Calculations on the vapor-phase elimination of atomic H from C2H2 to give C2H (parent molecule: acetylene) with r2SCAN-D4//ωB97X-D3(BJ) (remark: not checked against measurements) yield a dissociation energy at 0 K of 5.55 eV.

With B2GP-PLYP-D3(BJ)//ωB97X-D3(BJ), we obtain for the gas-phase dissociation TiMeCl3 → TiMeCl2 + Cl (remark: not checked against measurements) a dissociation energy at 0 K of 4.33 eV.

With r2SCAN-D4//ωB97X-D3(BJ), we obtain for the gas-phase dissociation SnMe3(NHtBu) → SnMe3 + NHtBu (remark: not checked against measurements) a dissociation energy at 0 K of 2.78 eV.

Calculations on the vapor-phase elimination of atomic Cl from BFCl2 to give BFCl with PBE0-D3(BJ)//ωB97X-D3(BJ) (remark: not checked against measurements) yield a dissociation energy at 0 K of 5.10 eV.

With r2SCAN-D4//ωB97X-D3(BJ), we obtain for the vapor-phase elimination of atomic F from SeOF4 to give SeOF3 (remark: not checked against measurements) a dissociation energy at 0 K of 2.94 eV.

Calculations on the gas-phase dissociation SiPhF2 → SiPhF + F with ωB97M-V//ωB97X-D3(BJ) (remark: not checked against measurements) yield a dissociation energy at 0 K of 4.88 eV.

Calculations on the vapor-phase elimination of atomic O from SiOCl to give SiCl with PBE0-D3(BJ)//ωB97X-D3(BJ) (remark: not checked against measurements) yield a dissociation energy at 0 K of 5.48 eV.

Calculations on the gas-phase dissociation CHClBrI → CHClBr + I with CCSD(T)//ωB97X-D3(BJ) (remark: not checked against measurements) yield a dissociation energy at 0 K of 1.88 eV.

With PBE0-D3(BJ)//ωB97X-D3(BJ), we obtain for the gas-phase dissociation ZnMe2(PH3) → ZnMe2 + PH3 (remark: not checked against measurements) a dissociation energy at 0 K of 0.09 eV.

With ωB97M-V//ωB97X-D3(BJ), we obtain for the gas-phase dissociation Si2HCl5 → SiHCl2SiCl2 + Cl (parent molecule: pentachlorodisilane) (remark: not checked against measurements) a dissociation energy at 0 K of 4.64 eV.

With r2SCAN-D4//ωB97X-D3(BJ), we obtain for the gas-phase dissociation Ti(MeCp)F3 → Ti(MeCp)F2 + F (remark: not checked against measurements) a dissociation energy at 0 K of 5.66 eV.

With PBE0-D3(BJ)//ωB97X-D3(BJ), we obtain for the gas-phase dissociation Al(OMe)2 → Al(OMe) + OCH3 (remark: not checked against measurements) a dissociation energy at 0 K of 2.63 eV.

With B2GP-PLYP-D3(BJ)//ωB97X-D3(BJ), we obtain for the gas-phase dissociation InF3(OMe2) → InF2(OMe2) + F (remark: not checked against measurements) a dissociation energy at 0 K of 4.69 eV.

With B2GP-PLYP-D3(BJ)//ωB97X-D3(BJ), we obtain for the vapor-phase elimination of atomic F from IrO2F2 to give IrO2F (remark: not checked against measurements; spin-contaminated) a dissociation energy at 0 K of 1.65 eV.

With PBE0-D3(BJ)//ωB97X-D3(BJ), we obtain for the vapor-phase elimination of atomic H from CF3CHO to give CF3CO (parent molecule: trifluoroacetaldehyde) (remark: not checked against measurements) a dissociation energy at 0 K of 3.79 eV.

With r2SCAN-D4//ωB97X-D3(BJ), we obtain for the gas-phase dissociation In(Me-amd) → In + Me-amd (Me-amd: N,N'-dimethylacetamidinato) (remark: not checked against measurements) a dissociation energy at 0 K of 3.12 eV.